Relaxed structures from a DFT study of these cases:
- the reaction Zr(PEt3)* + PEt3(g) → Zr(PEt3)2* at a top Zr atom (originally bonded to 6 F; already out on the surface, 6.4 Å from its lattice site) on fluorinated monoclinic ZrO2(-111), with 18.0 F per nm²
- the reaction Zr(PEt3)2* + 4 F* → Zr vacancy + ZrF4(PEt3)2(g) at a top Zr atom (originally bonded to 6 F; already out on the surface, 6.4 Å from its lattice site) on fluorinated monoclinic ZrO2(-111), with 18.0 F per nm²
- the reaction Zr* + 4 F* → Zr vacancy + ZrF4(g) at a top Zr atom (originally bonded to 6 F; already out on the surface, 6.4 Å from its lattice site) on fluorinated monoclinic ZrO2(-111), with 18.0 F per nm²
- the reaction Zr* + 4 F* + 2 PEt3(g) → Zr vacancy + ZrF4(PEt3)2(g) at a top Zr atom (originally bonded to 6 F; already out on the surface, 6.4 Å from its lattice site) on fluorinated monoclinic ZrO2(-111), with 18.0 F per nm²
- a top Zr atom (originally bonded to 6 F; already out on the surface, 6.4 Å from its lattice site) carrying 1 PEt3 on fluorinated monoclinic ZrO2(-111), with 18.0 F per nm²
- a top Zr atom (originally bonded to 6 F; already out on the surface, 6.4 Å from its lattice site) carrying 2 PEt3 on fluorinated monoclinic ZrO2(-111), with 18.0 F per nm²

They can include metastable forms and reference structures, such as a clean host or a free molecule. Learned potentials proposed many of the starting structures, and made any amorphous part.

A slab (C12F48H30O48P2Zr36), relaxed in r2SCAN+rVV10 with the first 48 atoms held:
176
Lattice="11.9703 0 0 -4.9808 11.1149 0 0 0 30" pbc="T T F"
F 9.416 1.998 6.005
F 3.769 5.708 6.004
F -1.879 9.416 6
F 6.556 1.361 6.582
F 0.907 5.067 6.582
F 7.224 8.771 6.582
F 2.499 2.951 6.812
F 8.819 6.657 6.812
F 3.168 10.36 6.813
F -0.054 2.424 6.918
F 6.268 6.127 6.92
F 0.618 9.832 6.919
F 1.662 0.015 7.116
F 7.983 3.722 7.116
F 2.332 7.427 7.116
F 10.669 0.321 7.457
F 5.018 4.027 7.457
F -0.633 7.733 7.457
Zr 9.733 2.516 7.792
Zr 4.082 6.221 7.793
Zr -1.568 9.925 7.79
O 4.276 0.652 7.855
O -1.375 4.358 7.854
O 4.945 8.062 7.856
Zr 6.382 0.217 8.083
Zr 0.73 3.923 8.081
Zr 7.05 7.628 8.082
Zr 3.832 2.529 8.253
Zr -1.818 6.235 8.253
Zr 4.502 9.94 8.254
F 8.421 0.907 8.529
F 2.77 4.612 8.528
F -2.88 8.319 8.529
Zr 0.496 0.382 8.725
Zr 6.815 4.087 8.724
Zr 1.165 7.793 8.724
F 1.828 2.098 8.913
F 8.149 5.802 8.914
F 2.499 9.507 8.915
O 5.924 2.207 8.965
O 0.273 5.912 8.964
O 6.593 9.617 8.966
O -0.662 2.122 9.224
O 5.658 5.827 9.225
O 0.008 9.533 9.225
O 8.57 3.279 9.473
O 2.92 6.984 9.473
O -2.73 10.69 9.473
O 3.864 2.988 10.176
O -1.815 6.667 10.205
O 4.528 10.38 10.204
O 6.685 0.226 10.529
O 0.991 3.952 10.497
O 7.329 7.63 10.578
O 0.218 0.296 10.828
O 6.551 4.005 10.827
O 0.902 7.717 10.833
Zr 5.585 1.996 11.101
Zr -0.13 5.752 11.137
O 4.249 0.46 11.214
Zr 6.221 9.441 11.172
Zr -0.272 2.355 11.286
O -1.399 4.16 11.323
O 4.913 7.852 11.308
Zr 0.382 9.782 11.348
Zr 6.061 6.056 11.407
Zr 8.601 3.56 11.498
Zr 2.978 7.257 11.512
Zr -2.688 10.991 11.548
O 9.759 1.752 11.615
O -1.567 9.16 11.61
Zr 2.75 3.838 11.713
O 4.087 5.429 11.669
Zr 8.475 0.166 11.787
Zr -2.876 7.582 11.81
O 1.735 1.921 12.046
O 8.121 5.574 12.131
O 2.474 9.294 12.068
O 7.35 1.984 12.335
O 1.664 5.7 12.334
O -3.963 9.411 12.375
O 4.422 2.816 12.599
O -1.154 6.646 12.69
O 5.159 10.283 12.707
F -0.175 2.751 13.368
O 0.508 10.257 13.388
O 6.134 6.513 13.45
O 2.734 0.117 13.649
F 8.96 3.721 13.624
O 3.25 7.416 13.758
O 8.123 0.053 13.927
O 2.449 3.76 13.857
O -3.211 7.459 13.94
O 6.445 3.927 14.025
F 0.796 7.652 14.115
Zr 2.185 9.322 14.147
O 0.185 0.153 14.277
Zr 1.444 1.751 14.313
Zr 7.776 5.447 14.312
Zr 4.58 3.38 14.465
Zr 2.094 5.725 14.494
F 0.068 5.327 14.562
Zr 7.61 2.12 14.687
Zr -1.221 7.081 14.684
F 6.294 8.882 14.673
Zr -3.527 9.527 14.656
O 5.65 1.593 14.816
F 9.809 1.757 14.778
Zr 5.232 10.911 14.756
O -1.454 9.057 14.967
O 4.1 5.321 15.076
Zr 4.974 7.178 15.092
Zr -0.642 11.007 15.119
F 3.298 1.982 15.416
F 3.961 9.221 15.362
F -2.432 5.635 15.472
F 1.104 9.818 15.786
F 0.676 2.395 15.939
F 7.959 3.757 15.884
F 6.747 6.234 15.868
F -2.807 11.036 15.966
F 2.22 7.124 16.15
F 7.85 1.094 16.326
F -3.793 8.652 16.346
F 1.715 4.79 16.353
F -0.325 6.893 16.57
F 5.705 10.778 16.607
F 4.535 0.267 16.997
F 4.845 7.387 16.98
H -1.126 3.41 17.403
H 3.963 4.119 17.393
H 2.553 2.017 17.56
H 4.938 2.671 17.792
H -1.146 9.284 17.845
H 1.623 10.418 17.842
Zr 1.183 6.1 17.926
C 4.153 3.347 18.146
H 0.376 1.551 18.189
H 9.96 2.144 18.238
H 3.632 8.925 18.33
C 2.892 2.544 18.45
C -1.267 2.932 18.375
C 1.832 10.043 18.841
H 3.912 10.606 18.764
C 0.043 2.329 18.879
F 2.792 6.278 18.949
C -0.962 9.231 18.919
P 1.448 3.518 19.027
H 4.54 3.872 19.021
C 3.315 9.724 19.001
H 10.302 3.677 19.061
F -0.353 5.87 19.073
P 0.751 8.594 19.112
H 3.098 1.772 19.198
H -2.1 7.397 19.204
H -0.968 10.267 19.268
H -3.032 8.882 19.367
H 1.51 10.83 19.531
C -2.068 8.417 19.583
H -0.094 1.854 19.857
H 3.559 9.411 20.019
H -1.951 8.371 20.668
C 1.753 3.662 20.834
C 0.92 8.229 20.905
H 2.627 4.309 20.953
H 1.905 7.775 21.042
H 0.187 7.447 21.119
H 2.036 2.666 21.19
H 0.29 5.198 21.311
H -0.309 3.561 21.518
C 0.57 4.197 21.634
H -0.23 9.912 21.672
H 1.516 10.162 21.706
C 0.729 9.419 21.84
H 0.816 4.235 22.697
H 0.756 9.093 22.881

A slab (C12F48H30O48P2Zr36), relaxed in r2SCAN+rVV10 with the first 48 atoms held:
176
Lattice="11.9703 0 0 -4.9808 11.1149 0 0 0 30" pbc="T T F"
F 9.416 1.998 6.005
F 3.769 5.708 6.004
F -1.879 9.416 6
F 6.556 1.361 6.582
F 0.907 5.067 6.582
F 7.224 8.771 6.582
F 2.499 2.951 6.812
F 8.819 6.657 6.812
F 3.168 10.36 6.813
F -0.054 2.424 6.918
F 6.268 6.127 6.92
F 0.618 9.832 6.919
F 1.662 0.015 7.116
F 7.983 3.722 7.116
F 2.332 7.427 7.116
F 10.669 0.321 7.457
F 5.018 4.027 7.457
F -0.633 7.733 7.457
Zr 9.733 2.516 7.792
Zr 4.082 6.221 7.793
Zr -1.568 9.925 7.79
O 4.276 0.652 7.855
O -1.375 4.358 7.854
O 4.945 8.062 7.856
Zr 6.382 0.217 8.083
Zr 0.73 3.923 8.081
Zr 7.05 7.628 8.082
Zr 3.832 2.529 8.253
Zr -1.818 6.235 8.253
Zr 4.502 9.94 8.254
F 8.421 0.907 8.529
F 2.77 4.612 8.528
F -2.88 8.319 8.529
Zr 0.496 0.382 8.725
Zr 6.815 4.087 8.724
Zr 1.165 7.793 8.724
F 1.828 2.098 8.913
F 8.149 5.802 8.914
F 2.499 9.507 8.915
O 5.924 2.207 8.965
O 0.273 5.912 8.964
O 6.593 9.617 8.966
O -0.662 2.122 9.224
O 5.658 5.827 9.225
O 0.008 9.533 9.225
O 8.57 3.279 9.473
O 2.92 6.984 9.473
O -2.73 10.69 9.473
O 3.866 2.978 10.187
O -1.816 6.665 10.206
O 4.526 10.367 10.205
O 6.687 0.235 10.542
O 0.998 3.949 10.507
O 7.322 7.639 10.574
O 0.217 0.297 10.829
O 6.55 4.002 10.825
O 0.892 7.704 10.83
Zr 5.585 1.997 11.106
Zr -0.13 5.751 11.144
O 4.25 0.459 11.222
Zr 6.208 9.448 11.191
Zr -0.271 2.354 11.287
O -1.401 4.163 11.317
O 4.905 7.851 11.315
Zr 0.38 9.779 11.347
Zr 6.054 6.062 11.391
Zr 8.608 3.567 11.487
Zr 2.971 7.245 11.511
Zr -2.69 10.984 11.547
O 9.753 1.76 11.561
O -1.57 9.154 11.6
Zr 2.755 3.824 11.735
O 4.085 5.419 11.663
Zr 8.487 0.164 11.786
Zr -2.879 7.586 11.805
O 1.753 1.906 12.047
O 8.104 5.588 12.111
O 2.457 9.272 12.051
O 1.661 5.687 12.347
O 7.365 2.005 12.36
O -3.969 9.412 12.379
O 4.453 2.806 12.634
O -1.167 6.637 12.701
O 5.149 10.299 12.727
F -0.107 2.832 13.341
O 6.126 6.516 13.446
O 0.478 10.234 13.39
F 8.952 3.79 13.623
O 2.722 0.091 13.653
O 3.247 7.4 13.755
O 8.056 0.012 13.863
O 2.475 3.751 13.875
O -3.222 7.461 13.933
O 6.469 3.919 14.075
F 0.777 7.638 14.121
Zr 2.169 9.299 14.133
O 0.153 0.171 14.28
Zr 1.437 1.728 14.311
Zr 7.766 5.476 14.28
F 9.859 1.761 14.376
Zr 4.607 3.367 14.507
Zr 2.092 5.708 14.497
Zr 7.653 2.086 14.624
F 0.059 5.33 14.59
Zr -1.239 7.075 14.699
F 6.262 8.888 14.666
Zr -3.572 9.537 14.662
Zr 5.162 10.948 14.829
O 5.725 1.573 14.915
O -1.473 9.046 14.991
O 4.108 5.31 15.09
Zr 4.966 7.176 15.094
Zr -0.654 10.975 15.123
F 3.323 1.935 15.404
F 3.935 9.222 15.37
F -2.475 5.638 15.491
F 1.112 9.821 15.785
F 0.704 2.421 15.933
F 6.73 6.186 15.866
F 8.013 3.54 15.951
F -2.846 11.034 15.966
F 8.432 0.843 16.104
F 2.23 7.146 16.132
F -3.815 8.618 16.332
F 1.712 4.817 16.37
F -0.333 6.895 16.605
F 5.864 10.765 16.601
F 4.493 0.186 17.016
F 4.88 7.423 16.977
H -1.034 3.67 17.127
H 3.845 3.977 17.318
H 2.434 1.906 17.689
H 4.816 2.554 17.808
H 1.7 10.472 17.818
H 9.85 2.526 17.892
Zr 1.216 6.161 17.93
H 0.176 1.684 18.122
C -1.318 3.239 18.09
C 4.052 3.269 18.127
H -1.117 9.38 18.149
H 3.752 9.001 18.253
C 2.783 2.514 18.524
H 4.036 10.702 18.594
C -0.137 2.524 18.745
H -1.715 4.035 18.719
F 2.901 6.315 18.821
C 1.968 10.122 18.813
H 4.464 3.866 18.941
C 3.462 9.828 18.903
P 1.36 3.574 19.012
F -0.218 5.987 19.226
P 0.922 8.663 19.164
C -0.796 9.321 19.19
H 2.991 1.818 19.344
H -0.738 10.357 19.537
H 1.671 10.916 19.506
H -1.917 7.509 19.632
H -0.425 2.116 19.718
H -2.79 9.011 19.923
H 3.764 9.566 19.919
C -1.816 8.527 20.001
C 1.45 3.687 20.844
H 2.315 7.835 20.916
C 1.307 8.259 20.917
H 2.935 5.275 20.975
H 0.583 4.281 21.146
H -1.55 8.477 21.059
H 1.299 2.676 21.237
H 3.6 3.656 21.156
H 0.631 7.449 21.199
C 2.741 4.287 21.391
H 1.951 10.194 21.674
C 1.211 9.424 21.896
H 0.225 9.892 21.873
H 2.687 4.376 22.477
H 1.39 9.08 22.916

A slab (C12F48H30O48P2Zr36), relaxed in r2SCAN+rVV10 with the first 48 atoms held:
176
Lattice="11.9703 0 0 -4.9808 11.1149 0 0 0 30" pbc="T T F"
F 9.416 1.998 6.005
F 3.769 5.708 6.004
F -1.879 9.416 6
F 6.556 1.361 6.582
F 0.907 5.067 6.582
F 7.224 8.771 6.582
F 2.499 2.951 6.812
F 8.819 6.657 6.812
F 3.168 10.36 6.813
F -0.054 2.424 6.918
F 6.268 6.127 6.92
F 0.618 9.832 6.919
F 1.662 0.015 7.116
F 7.983 3.722 7.116
F 2.332 7.427 7.116
F 10.669 0.321 7.457
F 5.018 4.027 7.457
F -0.633 7.733 7.457
Zr 9.733 2.516 7.792
Zr 4.082 6.221 7.793
Zr -1.568 9.925 7.79
O 4.276 0.652 7.855
O -1.375 4.358 7.854
O 4.945 8.062 7.856
Zr 6.382 0.217 8.083
Zr 0.73 3.923 8.081
Zr 7.05 7.628 8.082
Zr 3.832 2.529 8.253
Zr -1.818 6.235 8.253
Zr 4.502 9.94 8.254
F 8.421 0.907 8.529
F 2.77 4.612 8.528
F -2.88 8.319 8.529
Zr 0.496 0.382 8.725
Zr 6.815 4.087 8.724
Zr 1.165 7.793 8.724
F 1.828 2.098 8.913
F 8.149 5.802 8.914
F 2.499 9.507 8.915
O 5.924 2.207 8.965
O 0.273 5.912 8.964
O 6.593 9.617 8.966
O -0.662 2.122 9.224
O 5.658 5.827 9.225
O 0.008 9.533 9.225
O 8.57 3.279 9.473
O 2.92 6.984 9.473
O -2.73 10.69 9.473
O 3.826 2.969 10.217
O -1.8 6.64 10.203
O 4.531 10.404 10.192
O 6.642 0.246 10.513
O 1.009 3.913 10.54
O 7.342 7.649 10.512
O 0.228 0.297 10.83
O 6.549 4.011 10.835
O 0.894 7.709 10.84
Zr 5.512 2.051 11.149
Zr -0.058 5.715 11.142
Zr 6.216 9.419 11.117
O 4.92 7.871 11.233
O 4.238 0.458 11.307
Zr -0.264 2.354 11.292
Zr 6.03 6.068 11.322
Zr 0.382 9.781 11.341
O -1.377 4.15 11.369
Zr 8.619 3.565 11.546
Zr 2.954 7.231 11.536
Zr -2.687 10.97 11.53
O 9.736 1.742 11.611
O 4.087 5.436 11.58
O -1.582 9.142 11.569
Zr 8.42 0.176 11.727
Zr -2.86 7.559 11.746
Zr 2.798 3.864 11.872
O 2.442 9.351 12.021
O 1.763 1.89 12.118
O 8.084 5.616 12.062
O 7.3 1.976 12.316
O 1.699 5.671 12.312
O -3.986 9.371 12.352
O 4.498 2.907 12.743
O -1.149 6.636 12.677
O 5.153 10.311 12.676
F -0.267 2.522 13.395
O 6.017 6.396 13.399
O 0.458 10.096 13.428
O 3.451 7.631 13.58
O 8.79 3.718 13.683
O -2.298 11.016 13.659
O 8.128 0.086 13.932
O -3.233 7.413 13.901
O 2.371 3.701 14.044
F 0.9 7.51 14.107
Zr 2.212 9.25 14.123
Zr 7.732 5.457 14.165
O 0.207 0.053 14.304
Zr 1.476 1.684 14.284
F -0.015 5.046 14.351
Zr 7.754 2.165 14.512
O 6.476 3.841 14.537
F 6.27 8.798 14.501
Zr -3.523 9.433 14.521
Zr 5.265 10.816 14.616
F 5.714 1.342 14.708
Zr -1.183 6.897 14.652
Zr 4.523 3.407 14.825
Zr 4.86 7.153 15.004
F 9.815 1.62 15.053
O 4.011 5.348 15.051
Zr 1.852 5.559 15.072
O -1.479 8.854 15.051
Zr -0.673 10.749 15.177
F 3.361 1.675 15.277
F 3.972 9.333 15.385
F 9.415 5.612 15.522
F 6.675 6.214 15.798
F 1.182 9.761 15.803
F 0.703 2.289 15.93
F 2.739 7.261 15.939
F -2.814 10.778 15.999
F 0.138 6.562 16.202
F 7.689 2.161 16.427
F 7.914 8.602 16.37
F 5.927 10.445 16.598
F 4.81 3.201 16.718
F 1.907 4.605 16.694
F 5.269 7.911 16.906
F 4.532 0.065 17.018
H 11.081 1.953 17.55
H 7.767 4.981 17.567
H 1.915 1.291 17.669
H 5.102 5.268 17.822
H -2.416 6.72 18.139
Zr 6.706 9.062 18.091
H -1.83 5.062 18.305
H 9.236 0.486 18.563
C 10.971 1.807 18.627
H 8.845 2.196 18.593
C 8.007 5.259 18.596
C -2.539 5.793 18.7
C 1.866 1.185 18.752
C 5.175 5.483 18.891
H 3.764 7.14 18.909
H 2.58 0.396 19.002
C 9.532 1.448 18.988
F -3.567 8.912 19.007
P 0.203 0.515 19.109
H -0.701 2.747 19.103
H 3.233 2.801 19.098
H 1.551 3.306 19.12
P 6.711 6.449 19.11
H 7.878 4.349 19.19
H 3.041 5.552 19.168
C 2.231 2.507 19.419
H 5.31 4.506 19.367
C 3.91 6.173 19.39
F 5.323 9.189 19.426
H -2.263 6.006 19.735
H 9.389 1.386 20.068
H 2.227 2.437 20.509
H 3.939 6.34 20.469
C 0.067 0.483 20.94
C 6.932 6.643 20.921
H 7.874 7.183 21.051
H 11.054 0.065 21.168
H 6.143 7.329 21.246
H 0.068 1.521 21.291
H -3.822 9.753 21.3
H 2.152 0.081 21.427
H 7.729 4.69 21.46
H 5.977 4.816 21.621
C -3.82 10.79 21.634
C 6.916 5.359 21.743
H -3.968 10.803 22.715
H 7.031 5.586 22.804

A slab (C12F48H30O48P2Zr36), relaxed in r2SCAN+rVV10 with the first 48 atoms held:
176
Lattice="11.9703 0 0 -4.9808 11.1149 0 0 0 30" pbc="T T F"
F 9.416 1.998 6.005
F 3.769 5.708 6.004
F -1.879 9.416 6
F 6.556 1.361 6.582
F 0.907 5.067 6.582
F 7.224 8.771 6.582
F 2.499 2.951 6.812
F 8.819 6.657 6.812
F 3.168 10.36 6.813
F -0.054 2.424 6.918
F 6.268 6.127 6.92
F 0.618 9.832 6.919
F 1.662 0.015 7.116
F 7.983 3.722 7.116
F 2.332 7.427 7.116
F 10.669 0.321 7.457
F 5.018 4.027 7.457
F -0.633 7.733 7.457
Zr 9.733 2.516 7.792
Zr 4.082 6.221 7.793
Zr -1.568 9.925 7.79
O 4.276 0.652 7.855
O -1.375 4.358 7.854
O 4.945 8.062 7.856
Zr 6.382 0.217 8.083
Zr 0.73 3.923 8.081
Zr 7.05 7.628 8.082
Zr 3.832 2.529 8.253
Zr -1.818 6.235 8.253
Zr 4.502 9.94 8.254
F 8.421 0.907 8.529
F 2.77 4.612 8.528
F -2.88 8.319 8.529
Zr 0.496 0.382 8.725
Zr 6.815 4.087 8.724
Zr 1.165 7.793 8.724
F 1.828 2.098 8.913
F 8.149 5.802 8.914
F 2.499 9.507 8.915
O 5.924 2.207 8.965
O 0.273 5.912 8.964
O 6.593 9.617 8.966
O -0.662 2.122 9.224
O 5.658 5.827 9.225
O 0.008 9.533 9.225
O 8.57 3.279 9.473
O 2.92 6.984 9.473
O -2.73 10.69 9.473
O 3.838 2.955 10.217
O -1.812 6.638 10.208
O 4.531 10.397 10.182
O 6.662 0.263 10.537
O 7.334 7.625 10.535
O 1.013 3.931 10.561
O 0.226 0.303 10.823
O 6.551 4.006 10.822
O 0.891 7.699 10.845
Zr 6.226 9.419 11.12
Zr 5.534 2.045 11.162
Zr -0.095 5.741 11.172
O 4.246 0.459 11.285
Zr -0.262 2.357 11.292
O 4.91 7.869 11.26
Zr 0.383 9.783 11.349
O -1.393 4.153 11.353
Zr 6.027 6.072 11.353
Zr 8.614 3.561 11.485
Zr 2.957 7.25 11.544
Zr -2.689 10.959 11.531
O 9.747 1.759 11.599
O 4.072 5.436 11.591
O -1.576 9.142 11.578
Zr 8.435 0.173 11.726
Zr 2.802 3.847 11.842
Zr -2.855 7.561 11.786
O 2.437 9.332 12.023
O 1.758 1.872 12.116
O 8.074 5.572 12.111
O -3.987 9.381 12.343
O 7.357 2.027 12.383
O 1.68 5.674 12.395
O 5.158 10.311 12.64
O 4.532 2.907 12.727
O -1.171 6.629 12.696
F -0.17 2.676 13.38
O 6.031 6.447 13.421
O 0.454 10.142 13.42
O 2.691 0.001 13.639
O 3.316 7.55 13.638
F 8.918 3.773 13.671
O 8.104 0.035 13.843
O -3.268 7.443 13.913
O 2.406 3.684 13.957
Zr 2.177 9.257 14.149
Zr 7.658 5.541 14.217
F 0.804 7.556 14.154
O 0.181 0.095 14.271
Zr 1.494 1.676 14.255
O 6.578 3.798 14.502
F -0.044 5.177 14.515
Zr 7.781 2.058 14.638
F 6.204 8.839 14.61
Zr -3.579 9.464 14.597
Zr 5.202 10.869 14.588
F 5.705 1.375 14.728
Zr 1.963 5.68 14.708
Zr 4.563 3.453 14.779
Zr -1.253 6.964 14.751
O 9.846 1.702 14.852
O 4.066 5.369 14.963
O -1.536 8.969 15.006
Zr 4.828 7.222 15.188
Zr -0.699 10.803 15.164
F 3.346 1.788 15.303
F 3.948 9.351 15.421
F 9.347 5.62 15.506
F 6.649 6.249 15.843
F 1.102 9.748 15.802
F 0.365 2.199 15.94
F 2.648 7.253 15.928
F -2.851 10.989 15.945
F 7.785 0.875 16.235
F 8.556 3.25 16.271
F 1.8 4.7 16.34
F 7.998 8.7 16.325
F -0.261 6.908 16.412
F 10.58 0.099 16.666
F 4.879 3.274 16.678
Zr 10.352 2.246 16.837
F 4.513 0.143 17.015
F 4.979 7.637 17.047
F -1.067 3.977 17.381
H 2.053 2.316 17.527
H -4.001 10.61 17.715
H 6.512 1.594 17.855
H 6.818 3.292 18.048
H 3.575 10.227 18.084
C 1.892 2.316 18.603
C 6.828 2.341 18.58
H 5.798 9.866 18.736
H 1.951 10.569 18.662
H 2.824 4.248 18.775
H 1.074 4.325 18.772
C -4.202 10.787 18.769
P 0.307 1.435 18.918
H 9.285 4.9 18.924
H 2.696 1.708 19.03
P 8.572 1.99 18.999
C 2.974 10.367 18.983
C 1.924 3.747 19.133
H 7.109 8.768 19.095
C 6.742 9.78 19.273
H -3.242 10.665 19.281
H 4.86 2.599 19.353
H 2.978 9.425 19.532
H 7.644 4.847 19.573
C 5.851 2.368 19.749
C 8.694 4.673 19.812
C 8.509 0.374 19.862
H 9.521 0.13 20.191
H 1.934 3.773 20.225
H 5.79 1.4 20.251
C 8.935 3.242 20.293
H 6.548 9.887 20.344
H 6.099 3.128 20.492
H 9.973 3.119 20.597
H 8.979 5.381 20.591
C 0.108 1.671 20.739
H 7.902 0.505 20.763
H -0.009 2.745 20.9
H 11.14 1.207 21.048
H 8.317 3.009 21.166
H 2.215 1.583 21.29
H 1.359 0.056 21.495
C 1.264 1.138 21.582
H 1.098 1.373 22.635

A slab (C12F48H30O48P2Zr36), relaxed in r2SCAN+rVV10 with the first 48 atoms held:
176
Lattice="11.9703 0 0 -4.9808 11.1149 0 0 0 30" pbc="T T F"
F 9.416 1.998 6.005
F 3.769 5.708 6.004
F -1.879 9.416 6
F 6.556 1.361 6.582
F 0.907 5.067 6.582
F 7.224 8.771 6.582
F 2.499 2.951 6.812
F 8.819 6.657 6.812
F 3.168 10.36 6.813
F -0.054 2.424 6.918
F 6.268 6.127 6.92
F 0.618 9.832 6.919
F 1.662 0.015 7.116
F 7.983 3.722 7.116
F 2.332 7.427 7.116
F 10.669 0.321 7.457
F 5.018 4.027 7.457
F -0.633 7.733 7.457
Zr 9.733 2.516 7.792
Zr 4.082 6.221 7.793
Zr -1.568 9.925 7.79
O 4.276 0.652 7.855
O -1.375 4.358 7.854
O 4.945 8.062 7.856
Zr 6.382 0.217 8.083
Zr 0.73 3.923 8.081
Zr 7.05 7.628 8.082
Zr 3.832 2.529 8.253
Zr -1.818 6.235 8.253
Zr 4.502 9.94 8.254
F 8.421 0.907 8.529
F 2.77 4.612 8.528
F -2.88 8.319 8.529
Zr 0.496 0.382 8.725
Zr 6.815 4.087 8.724
Zr 1.165 7.793 8.724
F 1.828 2.098 8.913
F 8.149 5.802 8.914
F 2.499 9.507 8.915
O 5.924 2.207 8.965
O 0.273 5.912 8.964
O 6.593 9.617 8.966
O -0.662 2.122 9.224
O 5.658 5.827 9.225
O 0.008 9.533 9.225
O 8.57 3.279 9.473
O 2.92 6.984 9.473
O -2.73 10.69 9.473
O 3.831 2.964 10.21
O -1.8 6.648 10.209
O 4.535 10.406 10.191
O 6.652 0.236 10.512
O 7.334 7.652 10.525
O 1.017 3.937 10.557
O 0.222 0.295 10.829
O 6.548 4.015 10.834
O 0.903 7.706 10.848
Zr 5.525 2.045 11.142
Zr 6.225 9.42 11.12
Zr -0.088 5.734 11.174
O 4.243 0.456 11.293
Zr -0.257 2.359 11.294
O -1.383 4.152 11.342
Zr 6.031 6.076 11.324
O 4.904 7.879 11.252
Zr 0.381 9.782 11.336
Zr 8.62 3.571 11.546
Zr 2.956 7.233 11.529
Zr -2.688 10.979 11.533
O 9.753 1.741 11.641
O 4.069 5.44 11.575
O -1.576 9.15 11.571
Zr 8.432 0.176 11.726
Zr 2.805 3.842 11.848
Zr -2.837 7.558 11.78
O 2.455 9.344 12.038
O 1.758 1.891 12.097
O 8.083 5.62 12.058
O 7.309 1.974 12.306
O 1.678 5.674 12.401
O -3.976 9.378 12.354
O 4.515 2.895 12.722
O -1.146 6.637 12.71
O 5.136 10.287 12.677
F -0.217 2.646 13.391
O 6.02 6.443 13.385
O 0.453 10.092 13.422
O 3.313 7.512 13.628
O 8.797 3.726 13.667
O -2.302 11.066 13.65
O 8.131 0.096 13.935
O -3.259 7.425 13.93
O 2.42 3.695 13.99
Zr 2.192 9.271 14.125
O 0.181 0.106 14.227
Zr 7.718 5.464 14.154
Zr 1.471 1.715 14.302
F 0.845 7.555 14.314
Zr 7.764 2.176 14.499
O 6.486 3.841 14.511
F 6.277 8.822 14.505
Zr -3.543 9.472 14.517
F -0.007 5.196 14.571
Zr 5.265 10.842 14.608
F 5.708 1.354 14.692
Zr 4.539 3.396 14.812
Zr 2.011 5.679 14.752
Zr -1.262 6.925 14.782
F 9.824 1.651 15.032
O 4.108 5.345 14.97
Zr 4.884 7.179 15.033
O -1.542 8.939 15.01
Zr -0.692 10.781 15.162
F 3.358 1.699 15.304
F 3.99 9.308 15.33
F 9.316 5.577 15.545
F 6.651 6.223 15.796
F 1.204 9.861 15.797
F 0.693 2.295 15.944
F 2.845 7.222 15.985
F -2.909 10.87 15.97
F 7.671 2.148 16.41
F 1.838 4.817 16.434
F 7.916 8.64 16.387
F -0.4 6.904 16.509
F 5.941 10.478 16.576
F 4.844 3.235 16.708
F 5.301 7.95 16.912
F 4.457 0.03 17.02
H -0.858 2.013 17.575
H 7.621 4.975 17.606
H 1.973 1.302 17.749
H 4.903 5.48 17.829
Zr 6.712 9.093 18.111
H -2.527 6.691 18.153
H -1.97 5.033 18.334
H 9.214 0.507 18.373
H 8.814 2.209 18.508
C 10.933 1.823 18.636
C 7.87 5.258 18.631
C 9.302 5.775 18.726
C 1.797 1.372 18.822
C 9.479 1.433 18.884
C 5.006 5.621 18.908
H 1.663 2.437 19.045
P 0.185 0.557 19.145
F -3.591 8.903 19.062
H 3.901 1.265 19.245
H -0.783 2.75 19.163
H 5.548 3.541 19.227
H 7.737 4.36 19.243
H 4.224 6.329 19.199
P 6.605 6.474 19.164
F 5.249 9.295 19.348
H 3.84 3.882 19.398
H -1.898 10.836 19.418
C 2.981 0.792 19.59
C 4.837 4.275 19.605
H -2.386 5.992 19.758
H 9.267 1.291 19.945
H 2.887 0.968 20.664
H 4.954 4.353 20.688
C 0.02 0.553 20.979
C 6.841 6.538 20.986
H 10.919 0.613 21.184
H 7.729 7.154 21.155
H 0.467 1.487 21.34
H 7.085 5.528 21.332
H 5.333 8.067 21.364
H 7.072 9.548 21.414
H -3.317 10.313 21.47
H 4.783 6.429 21.681
C 5.643 7.096 21.75
C -4.371 10.458 21.699
H 5.889 7.212 22.807
H -4.475 10.578 22.78
